At the DFT (PBE) level, Al_Si (6-fold site) in Ir₂Si₃ (space group P-3m1, No. 164) (on 1 of 18 sublattice sites) shows a lattice constant a of 4.061 Å, a lattice constant c of 5.204 Å, a mean distance from the doped site to its 6 nearest neighbours of 2.567 Å and a change in volume per atom of 0.175 %.